DFT results

| formula | symmetry | case | method | relaxation-induced lowering of the step energy E_step per repeat unit along the edge [meV] | broken-bond count per step-edge repeat length (terrace contribution subtracted, neighbour cut-off 3.25 Å) | periodicity L along the step direction [Å] | step height h [Å] |
|---|---|---|---|---|---|---|---|
| Ir (iridium) | Fm-3m | [1-12] step on the (110) surface, no reconstruction, monolayer-high, from the (5 3 -1) vicinal surface with 4.4 Å wide terraces | DFT-PBEsol | 36 | 1 | 4.70 | 1.36 |